With rev-vdW-DF2, we obtain for the band of the antisymmetric Hf-Cl stretch of Cl bonded to Hf (one mode per cell) at the reacting site before the step O-HfCl3* + NH3 → O-HfCl2(NH2)* + HCl (earlier: HfCl4 binds at O-H and loses Cl as HCl) on hydroxylated (101) face of α-cristobalite SiO₂ with 4.9 OH nm⁻² present as single silanols (cell covering 1.6 square nanometres) (remark: not checked against measurements; less sure, as it couples to atoms that were held) an infrared band strength per cell for out-of-plane polarisation of 3.8 km/mol.
Calculations on the bond scission of adsorbed CH₃NH that gives CH₃* and NH* on the Al-terminated (110) surface of Al₃Ta with harmonic transition-state theory on RPBE//rev-vdW-DF2 (remark: the program warned about an electronic state) yield a log10(k_1/s⁻¹), forward step, T = 200 °C of -6.9, a log10(k_1/s⁻¹), forward step, T = 300 °C of -3.2, a log10(k_1/s⁻¹), forward step, T = 400 °C of -0.5 and a log10 of the reverse reaction rate per site in s⁻¹ at unit coverages and 300 °C of -6.8.
With detailed balance with unit sticking on rev-vdW-DF2, we obtain for cyclo[CH2CH2CH2CH2CH2] adsorbed on Mo(111) (remark: this method missed its lab check on binding energies) a log10 of the desorption rate constant in s⁻¹ at 200 °C of 10.1, a log10 of the desorption rate constant in s⁻¹ at 300 °C of 11.0 and a log10 of the desorption rate constant in s⁻¹ at 400 °C of 11.6.
Calculations on an In atom (bonded to 6 O; 3.46 Å from the defect) at interstitial H (charge -1; as H on metal; nearest metals In at 1.7 Å, In at 2.2 Å, Zn at 2.3 Å, Zn at 3.4 Å and In at 3.5 Å) in amorphous In-Ga-Zn-O (In:Ga:Zn = 10:1:1) with HSE06 on r2SCAN geometries (remark: such values missed their lab check, which had only other elements; a learned potential made the glass; usually not the lowest form at this charge; includes a lasting rearrangement of the glass) yield a ¹¹⁵In quadrupolar coupling constant C_Q of 193 MHz.
Calculations on a full inhibitor layer of hexanethiol (bound by HexSH + OH* → C6H13S* + H2O) on amorphous Al₂O₃ with 7.2 OH/nm² (4.5 molecules per nm² in a 1.11 nm² surface cell) with r2SCAN+rVV10 (remark: this method missed its lab check on layers' densities and losses; one patch of a glass that a learned potential made; the slab has a lower form) yield a mean energy of reaction per molecule of -0.03 eV and an energy change on re-adsorption of the most loosely bound inhibitor molecule of -0.07 eV.
With transition-state theory on r2SCAN+rVV10 (no better than guessing on published processes), we obtain for the initial uptake of methoxo(methyl)bis(methylcyclopentadienyl)hafnium after the inhibitor acetylacetone (enol) (100 Pa; a full layer wherever it stays) on W(110) (bare) against a-Si₃N₄ terminated by NH₂ at 4.3 per nm² and NH at 4.3 per nm² (gas-phase precursor at a pressure of 10 Pa) (remark: this method missed its lab check on sticking probabilities; first steps on ideal surfaces, not a film's selectivity; one patch of a glass that a learned potential made; the slab has a lower form; this approach missed its lab check on selectivity; uptake on W(110) may be too high) a log10 of the uptake selectivity for W(110) over Si₃N₄ (ratio of rates) at 150 °C of -9.3, a log10 of the uptake selectivity for W(110) over Si₃N₄ (ratio of rates) at 250 °C of -7.4 and a log10 of the uptake selectivity for W(110) over Si₃N₄ (ratio of rates) at 350 °C of -6.1.
Calculations on a B-on-N substitution in alpha-Si₃N₄ (Wyckoff 2a site, 3-fold coordinated by Si, mean neighbour distance 1.73 Å) with HSE yield a ZPL position for hole capture by a center of charge -1 of 4.02 eV, a Franck-Condon shift d_FC for capture of a hole by a center of charge -1 of 1.37 eV, a mean phonon energy ħω for hole capture at q = -1 of 66 meV, a S (Huang–Rhys, lower bound) for h⁺ capture at q = -1 of 20.7, a classical hole capture barrier (q = -1) of 1.28 eV and an emission peak energy for radiative hole capture in charge state -1 of 2.65 eV.
Calculations on H₂O adsorbed on O-precovered Ru(101̄5) with 8.9 O atoms per nm² (1.35 nm² of surface per periodic cell) with r2SCAN+rVV10//rev-vdW-DF2 (remark: the same calculation in rev-vdW-DF2 missed its lab check on clean surfaces; the layer rearranges into a higher form than its reference, and a lower one may exist; the search may have missed a lower arrangement of the layer) yield an adsorption energy, with more negative values meaning stronger binding of -1.08 eV and a change in adsorbate binding energy from the clean surface (positive = weakened, negative = strengthened) of -0.08 eV.
Calculations on pseudomorphic Co on graphene with rev-vdW-DF2 (remark: the same calculation in r2SCAN+rVV10 missed its lab check on wetting) yield a layer 1 addition energy per atom, relative to the equilibrium bulk metal (negative: wets) of 1.56 eV, an energy per atom to add ML 2, referenced to strain-free bulk metal of -0.14 eV, an energy per atom to add ML 3, referenced to strain-free bulk metal of 0.05 eV, an excess surface energy of the monolayer-covered substrate over the bare substrate, bulk-metal reference of 4.75 J m⁻² and a per-atom atomization energy of the first adsorbed monolayer, to free atoms and the bare substrate of 3.61 eV.
With optB88-vdW//rev-vdW-DF2, we obtain for cyclo[C(CH₂CH₃)(SiI₃)CHCHCHCH](ads) on NiSi(111), Ni/Si-terminated (remark: the same calculation in rev-vdW-DF2 missed its lab check on binding energies) a Gibbs adsorption energy within the harmonic approximation at 200 °C and 10 Pa of -0.19 eV, a Gibbs adsorption energy within the harmonic approximation at 300 °C and 10 Pa of 0.16 eV and a Gibbs adsorption energy within the harmonic approximation at 400 °C and 10 Pa of 0.51 eV.
Calculations on the wet-etch step in which HCl in water breaks the Si-O bond of the SiO₂ cluster model Si(OH)₃-OSiH₃ (3 extra explicit H2O, [preassociated etchant] = 1 M, associative mechanism) with B3LYP-D4/C-PCM (remark: this method missed its lab check) yield a G(top) − G(bottom) at 25 °C for the two points that set the ωB97M-V barrier of 99.1 kJ mol⁻¹.
With GGA-PBEsol, we obtain for a Sn-on-Ga substitution in rhombohedral GaInZnO₄ in R3m, #160 (ordered structure, +1 charge state) (remark: its small supercell probably lowers the symmetry) a minimum principal value of the onsite force-constant tensor Φ_ii of the tin atom of 27.8 eV/Å², an intermediate principal value of the onsite force-constant tensor Φ_ii of the tin atom of 27.9 eV/Å² and a Sn self-force constant along the stiffest principal axis of 28.9 eV/Å².
With r2SCAN ΔSCF on r2SCAN+rVV10 geometries, we obtain for a C atom (bonded to H, C and N, and to Ir of the surface) of intact adsorbed pyrrole on O-covered Ir(111) (0.25 ML, fcc sites, 2×2) (surface concentration Γ = 0.98 nm⁻²) (remark: not checked against measurements; a bond of the surface opens) a core-level C 1s binding-energy shift (relative to C bonded to H, N and C in gaseous pyrrole, after adding the adsorbate-free surface's work function) of 0.03 eV, an initial-state part of the C 1s shift (relative to C bonded to H, N and C in gaseous pyrrole, after adding the adsorbate-free surface's work function) of 2.96 eV and a final-state (screening) part of the C 1s shift (relative to C bonded to H, N and C in gaseous pyrrole, after adding the adsorbate-free surface's work function) of -2.93 eV.
Calculations on a freestanding Hf₀.₅Zr₀.₅O₂ membrane with (101) faces and 8 cation layers, derived from the polar oIII polymorph (Pca2_1) (polar axis c, Hf and Zr in alternate planes, with 1 × (O replaced by N on the positive face and H⁺ added on the negative face) per 37 Å² cell) with r2SCAN+rVV10 (remark: not checked against measurements) yield a distance between cation planes 7 and 8, counting from the positively polarised side of 1.631 Å.
Calculations on C at the Σ5 (310)[001] symmetric tilt grain boundary in fcc Cu (most stable interstitial site, one solute atom per 0.81 nm²) with r²SCAN (remark: this method missed its lab check) yield an energy change on moving the solute from an interstitial site in bulk Cu to the segregation site of -0.96 eV.
Calculations on the gas-phase dissociative ionization e⁻ + nPrCHO → CH3CH2CHCHO + H⁺ + 2 e⁻ (parent molecule: butanal) with B2GP-PLYP-D3(BJ)//ωB97X-D3(BJ) (remark: this method's mean absolute error is over its lab check's limit) yield a minimum energy thermochemically required for the reaction at 0 K of 17.34 eV.
Calculations on the first intermediate in the aqueous cleavage of the Si-N bond of Si(OH)3-NHSiH3 (a cluster model of silicon nitride) by water (helped by ethylenediamine) (3 further explicit waters, etchant at 1 mol/L, associative path; at this point: adduct) with B3LYP-D4/C-PCM yield a Si(central)–N(leaving) bond length of 1.768 Å.
With r2SCAN on HSE06 geometries, we obtain for a Ni-on-Si substitution in 4H-SiC (4H crystal, hexagonal (h) silicon lattice site, Q = -1, electron spin 3/2, roughly C3v defect geometry) a spin population summed over all C atoms of 1.21 electrons, a spin population summed over all Ni atoms of 1.58 electrons and a spin population summed over all Si atoms of 0.22 electrons.
With r2SCAN-D4//ωB97X-D3(BJ), we obtain for the gas-phase dissociative electron attachment e⁻ + InMe2(NCO) → InMe2⁻ + NCO (remark: not checked against measurements) a minimum energy thermochemically required for the reaction at 0 K of 2.85 eV.
Calculations on AlI3 adsorbed on Al/Rh-terminated RhAl(110) with detailed balance with unit sticking on RPBE//rev-vdW-DF2 (remark: the same calculation in rev-vdW-DF2 missed its lab check on binding energies; some starts fell apart, so it may be short-lived) yield a log10 of the desorption rate constant in s⁻¹ at 200 °C of 1.0, a log10 of the desorption rate constant in s⁻¹ at 300 °C of 3.7 and a log10 of the desorption rate constant in s⁻¹ at 400 °C of 5.6.
With r²SCAN, we obtain for interstitial H (Hᵢ) diffusion in orthorhombic TiSi in Pnma, #62 (remark: not checked against measurements) a migration barrier for 3D diffusion without ZPE correction of 0.85 eV and a 3D migration energy barrier E_m with zero-point correction of 0.87 eV.
Calculations on a complex of an interstitial H atom and a C-on-O substitution in monoclinic HfO₂ in P2₁/c, #14 (charge +3, on the O site with 3 Hf at 2.04 to 2.14 Å, atom: C with 1 H at 1.08 Å, 2 O at 1.44 to 1.46 Å and 3 Hf at 2.35 to 2.71 Å, part of the defect) with r2SCAN ΔSCF (remark: such values missed their lab check) yield a C 1s binding energy minus that of interstitial carbon in charge state +4 of -4.47 eV, an initial-state term of ΔE_B(C 1s) (reference: interstitial C, defect charge +4) of -3.81 eV and a final-state contribution to the C 1s core-level shift relative to interstitial C in charge state +4 of -0.66 eV.
With r²SCAN, we obtain for Ge on Zr's site at the coherent twin boundary through the cations on (111) in ZrN in Fm-3m a Bader charge of Ge at the site nearest the fault plane of 0.44 e, a nearest-neighbor distance of Ge on the site nearest the fault plane of 2.11 Å, a Bader charge of Ge far from the fault of 1.11 e, a Ge nearest-neighbour distance far from the fault plane of 2.296 Å and a defect relaxation volume away from the fault, in the bulk-like region of 1.2 Å^3.
Calculations on a substrate-free layer, 1.02 nm thick, parallel to the (100) plane of cubic ScAl₃ in Pm3̄m, #221 (5 atomic layers, Al-terminated on both sides, ordered F adlayer of 6 atoms/nm² on the top surface, T = 300 K, transport along [010]) with PBEsol on rescaled r2SCAN geometries (remark: not checked against measurements) yield a G_ball/W (ΔE_F = -0.2 eV) of 6.31 G₀/nm, a G_ball/W (ΔE_F = -0.1 eV) of 5.71 G₀/nm, a G_ball/W (ΔE_F = +0.1 eV) of 5.00 G₀/nm and a G_ball/W (ΔE_F = +0.2 eV) of 5.82 G₀/nm.